Computed values

| Crystal | Space group | System | Method | Smallest molybdenum–phosphorus separation at maximum stress between atoms that were neighbours at zero strain [angstrom] | d_max(Mo–P) at peak stress over pairs that are neighbors at zero strain [angstrom] |
|---|---|---|---|---|---|
| molybdenum monophosphide | P-6m2, no. 187 | WC structure, under uniaxial tensile stress along [2-1-10] | r2SCAN meta-GGA | 2.43 | 2.54 |